{"formula": "amorphous InGaZnO₄", "case": "O atom (neighbours Ga at 1.84 Å (which has 5 O), Zn at 1.97 Å (4 O), In at 2.10 Å (4 O)), quenched sample no. 6, free of defects, convolved with a 1 eV broadening function, energies calibrated on the observed peak of ZnO", "xc": "r2SCAN with half a core hole", "remark": "not checked against measurements; a learned potential made the glass", "O K-edge absorption cross section at the 1st of 4 peaks [Mb]": 0.98, "O K-edge XANES peak height (absolute cross section, 2nd of 4 peaks) [Mb]": 0.89, "O K-edge absorption cross section at the 3rd of 4 peaks [Mb]": 0.69, "O K-edge XAS peak cross-section (peak 4 of 4) [Mb]": 0.56}